DFT results

When Hf on Al's site next to Mg on Al's site in θ-Al2O3 in C2/m (in its lowest form at each charge) is calculated with r²SCAN (remark: not checked against measurements), the minimum principal component of the elastic dipole tensor for q = 0 (positive = expansive) is 17.4 eV, the intermediate eigenvalue of the elastic dipole tensor in charge state 0 (positive for lattice expansion) is 20.6 eV and the elastic dipole tensor, max. principal value (q = 0, > 0 for expansion) is 21.7 eV.
When the Cl_O–Li_Ga pair in beta-gallium sesquioxide (charge -1, on the Ga site with 4 O at 1.84 to 1.87 Å and the O site with 3 Ga at 1.84 to 1.94 Å, atom: Li with 3 O at 1.81 to 1.85 Å and 1 Cl at 2.28 Å, part of the defect) is calculated with r²SCAN, the ground-state q_Bader(Li) is 0.84 e.
When the W solute atom at the (111) surface of elemental rhodium in Fm-3m (unreconstructed stepped (332) surface, 12.3 Å wide terraces, close-packed B steps with triangular microfacets, one first-layer Rh at the step bottom replaced by W every 8.0 Å along the step) is calculated with LDA on rescaled PBEsol geometries, the W magnetic moment is 0.0 Bohr magnetons.
When the gas-phase protolysis AlH(CH3CH(CH3)O)(CH3) + H2 → AlH2(CH3CH(CH3)O) + CH4 is calculated with ωB97X-D3(BJ), the ΔSr(T = 298 K, P = 1 bar) is 14.9 J/(mol K) and the ΣZPE(products) − ΣZPE(reactants) is 15.3 kJ/mol.
We ran PBEsol ΔSCF on r²SCAN+rVV10 geometries on a C atom (in CH3; bonded to 3 H, and to 3 W of the surface) of the adsorbed product of the step AlMe3 → AlMe2* + Me* on (110) surface of tungsten with a 2×1 superstructure of oxygen in threefold hollows at half-monolayer coverage (surface coverage 0.88 nm⁻²) (remark: its lab check passed, but had no case like this; the product may have lower forms) and found that its binding energy of the C 1s photoemission line (zero at the Fermi level, calibrated using one measured line) is 284.02 eV.
When a Cr atom (in C4CrO4; bonded to 4 C, and to 3 Ir of the surface) of reacted Cr(CO)6 (split into C4CrO4 (on Ir), CO2 (with O from the slab, with no bond to the surface) and CO (on Ir)) on (2×2) phase of fcc-site O on Ir(111) at 1/4 ML coverage (surface coverage 0.98 nm⁻²) is calculated with r²SCAN+rVV10 (remark: other products may be lower), the smallest bonded Cr–C distance is 1.84 angstrom, the largest bonded Cr–C distance is 1.91 angstrom, the shortest Cr–Ir_surf bond distance is 2.58 angstrom, the d_max(Cr–Ir) to the surface is 3.02 angstrom and the height relative to the topmost heavy atom of the surface before adsorption is 1.0 angstrom.
When N_O + H near the interface of amorphous HfO2 on amorphous InGaZn4O7 (a-InGaZn4O7 side of interface 1, d = 0.5 Å) is calculated with r²SCAN (remark: one site in one model; its depth differs with its charge; the passivant doesn't stay bonded at the defect; not checked against measurements), the Eb(H) at constant q = +2 (vs. free H atom, Eb > 0 means bound) is 4.23 eV.
When an O atom (bonded to 1 W at 1.94 Å and 2 Zr at 2.13 to 2.18 Å; 3.2 Å from the defect's centre; 2.0 Å into the orthorhombic Hf0.5Zr0.5O2 from the electrode's outer plane that the polarization points towards) at interstitial N (in the electrode's outer plane that the polarization points towards) in a stack of W(001)/o-Hf0.5Zr0.5O2/W(001) capacitor with an excess of 6.0 O/nm² is calculated with r²SCAN ΔSCF (remark: atoms' shifts narrowly missed their lab check; one small model of the interface; the stack has a lower, rebuilt form; atoms move off their sites; the shift's zero is unsure by a few tenths of an eV), the O 1s core-level binding energy shift, referenced to the mean line 3 to 5.5 Å from the metal in orthorhombic Hf0.5Zr0.5O2 without the defect is 0.12 eV.
We ran HSE on O interstitial in amorphous In-Zn-O (In:Zn = 1:3) (where, in charge state 0, a peroxide bond joins an O lying 1.98 and 2.00 Å from two Zn atoms to an O lying 1.99 Å from Zn and 2.14 Å from In) (remark: a learned potential made the glass; not checked against measurements, and a related check on crystals missed; a single hole may be bound too weakly; one site in one model; includes a lasting rearrangement of the glass) and found that its E_CBM - E(0/−) is 0.01 eV, its E_CBM - E(−/2−) is 1.07 eV, its E(0/−) - E_VBM is 2.13 eV and its E(−/2−) - E_VBM is 1.07 eV.
When GaN (wurtzite), Mg content 12.5% and W content 4.17% of cation sites (0 GPa, Ga40Mg6W2N48 quasirandom supercell, single configuration) is calculated with GGA-PBEsol (remark: the same calculation in r2SCAN+rVV10 missed its lab check), the ordinary component of the high-frequency dielectric tensor, E ⊥ c is 6.10 and the ε∞ (E ∥ c) is 6.44.
We ran r²SCAN on HSE06 geometries on the point defect Pt_Hf in ordered Hf0.5Zr0.5O2 in Pc (polar orthorhombic phase, Hf and Zr in alternate (001) planes, charge +1, spin 1/2, about C1 symmetry, nucleus: O with 1 Pt at 2.03 Å, 2 Zr at 2.13 to 2.28 Å and 1 Hf at 2.47 Å, 3.16 Å from the atom with the most spin) (remark: in a test radical the isotropic part was over 25% off the all-electron value) and found that its isotropic part of the ¹⁷O hyperfine tensor is -11.3 MHz and its uniaxial hyperfine constant b of the oxygen-17 nucleus (A∥ = a + 2b) is -9.64 MHz.
When an O atom (neighbours In at 2.15 Å (which has 6 O), In at 2.20 Å (5 O), In at 2.25 Å (6 O), In at 2.28 Å (6 O)) in In2O3 (amorphous) (non-defective cell, melt-quench realization 6) is calculated with r²SCAN (remark: not checked against measurements; a learned potential made the glass), the ΔEB(O 1s, initial state) with respect to the pristine-film O average is 0.26 eV.
When the Mg_In–N_P pair in ZB indium monophosphide (charge state -1, C_3v symmetry) is calculated with HSE06 at r²SCAN's lattice, the defect bond length d_Mg-N from a single-k-point calculation in the 64-site supercell is 2.143 angstrom.
We ran ωB97M-V/SMD//B3LYP-D4 with 12 explicit outer waters on the aqueous ligand substitution [Sb(OH)6]⁻ + C2H5NO2 → [Sb(C2H4NO2)(OH)5]⁻ + H2O (ligand, in any protonation state: glycinate) (remark: not checked against measurements, and ωB97M-V/SMD's mean absolute error on binding constants is 2.5 log units) and found that its log K at 25 °C is -2.9 and its standard Gibbs free energy of reaction at 25 °C is 16.5 kJ/mol.
When interstitial hydrogen close to the interface of o-HfO2(100) with amorphous Al2O3 (3.5 Å inside a-Al2O3 from interface 1, coordinated by 1 O (q = +1) or 2 Al (q = -1)) is calculated with TASK (remark: one site in one model; a metastable level in HSE06; its depth differs with its charge; the same calculation in HSE06 missed its lab check), the CTL (+1/0) relative to the o-HfO2 VBM is 5.30 eV.
When the etch step F2(g) → 2 F (together on the site's own Ge), with the surface's Ge-Ge (the named bond) and Ge-Ge (the named bond) parted, which frees GeBr2F2 (the first reaction of F2 near the Ge-Ge back bond of (*Ge)2GeBr2; once the site has reacted with 1 Br2) on Ge(111), with one Br on each top Ge atom (1.25 nm² cell) is calculated with RPBE//r²SCAN+rVV10 (remark: not checked against measurements; an adsorbed atom starts beneath the surface; includes the strain of a crowded layer), the energy of the product relative to the separated reactants is -8.65 eV.
We ran r²SCAN on Cd migration by the vacancy mechanism in WSi2 in I4/mmm (on Si's site, paired with a vacancy of Si) and found that its net atomic charge of Cd from Bader analysis, lowest-energy state is 0.10 e, its magnetic moment of Cd in the lowest-energy state is 0 Bohr magnetons, its ground-state relaxation volume is 6.2 Å³, its closest Cd-Si contact in the lowest-energy structure is 2.57 angstrom and its closest Cd-W contact in the lowest-energy structure is 2.66 angstrom.
We ran HSE on a silicon dangling bond back-bonded to three N atoms with an F atom added, near the interface of Si3N4 on GaN(1-100) (a-Si3N4 side of interface 2, d = 5.0 Å) (remark: one site in one model; the site was built around H, so may be tight; a lower structure may be missing; not checked against measurements) and found that its Eb(F) at constant q = 0 (vs. free F atom, Eb > 0 means bound) is 6.17 eV, its fluorine binding energy referenced to the free atom (Fermi energy at the GaN valence-band maximum, positive if favourable) is 2.57 eV, its Eb vs. free F atom (EF = Ev + Eg/2 in GaN, > 0 if bound) is 4.18 eV and its energy gain on capture of a neutral F atom from vacuum (Fermi level at the GaN conduction-band minimum, positive if exothermic) is 5.78 eV.
We ran HSE on the point defect Ag_Mg in magnesium monoxide in Fm-3m (charge 0, spin 1/2, about D4h symmetry, nucleus: O with 5 Mg at 1.99 to 2.12 Å and 1 Ag at 2.26 Å, 2.26 Å from the atom with the most spin, mean of 4 alike) and found that its oxygen-17 hyperfine interaction tensor eigenvalue closest to zero is -4.75 MHz, its ¹⁷O A-tensor eigenvalue of intermediate magnitude is -4.79 MHz, its largest-magnitude principal value of the ¹⁷O hyperfine tensor is -28.3 MHz and its core-polarization contribution to the ¹⁷O isotropic hyperfine coupling constant is 6.08 MHz.
We ran HSE06 on r²SCAN geometries on an O atom (bonded to 2 Ga and 2 Zn; 2.85 Å from the defect) at an O vacancy holding two H (charge +2; as one H on metal and a hydroxyl; the missing O was bonded to 2 Ga and 1 Zn; nearest metals Ga at 1.9 Å, Ga at 1.9 Å, Ga at 2.9 Å, Zn at 3.0 Å and Zn at 3.3 Å) in amorphous ternary oxide containing gallium and zinc in a mole ratio of 1 to 2 (remark: such values missed their lab check; a learned potential made the glass) and found that its ¹⁷O NMR quadrupolar coupling parameter C_Q is -1.72 MHz.
When the ligand transfer F* + Ga(NMe2)3 → NMe2* + GaF(NMe2)2, which hands NMe2 to a top Zr atom (originally bonded to 6 F) on ZrF4 (β polymorph), (-111) surface (1.80 nm^2 surface supercell) is calculated with HSE06-D3(BJ)//r²SCAN+rVV10 (remark: not checked against measurements), the energy of the lowest-energy bound state located relative to the separated reactants is -1.86 eV and the reaction energy from the deepest bound state found to the separated products is 1.93 eV.
We ran optB86b-vdW on a bilayer of GaSe-type GaInSe2 (Se-Ga-In-Se from the bottom) on GaSe-type GaInSe2 (Se-In-Ga-Se from the bottom) in AbbA BaaB stacking (stacking order: bottom → top, anions: uppercase) (remark: not checked against measurements; sensitive to the choice of valence shells) and found that its van der Waals gap (distance between facing atomic planes) is 3.191 angstrom.
When one impact of a neutral 25 eV Xe atom on amorphous SiO2 with 4.1 Si-CH3 per nm² (incident along the normal, aimed at a point 0.1 Å from the highest Si atom, on a line that passes 1.28 Å from H 1.7 Å above the top and 1.40 Å from C 0.8 Å above the top, slab at 0 K) is calculated with r²SCAN molecular dynamics (remark: the total energy wasn't well conserved; one trajectory, not a mean; a learned potential made the glass), the highest recoil energy among the slab's oxygen atoms is 2.64 eV, the highest recoil energy among the slab's silicon atoms is 3.30 eV, the highest recoil energy among the slab's carbon atoms is 2.11 eV and the highest recoil energy among the slab's hydrogen atoms is 0.33 eV.
When the Be_Si–Sc_Si pair in 4H-carborundum (4H polytype, charge 0, spin 1/2, on the quasi-cubic site of Si and the quasi-cubic site of Si, about C1 symmetry, nucleus: C with 1 C at 1.50 Å, 1 Be at 1.89 Å, 2 Si at 1.95 Å and 1 Sc at 2.40 Å, 1.5 Å from the atom with the most spin) is calculated with r²SCAN on HSE06 geometries (remark: in a test radical the isotropic part was over 25% off the all-electron value), the isotropic HFCC for ¹³C is 36.9 MHz and the dipolar part of the ¹³C hyperfine interaction, (A∥ − A_iso)/2 is 22.6 MHz.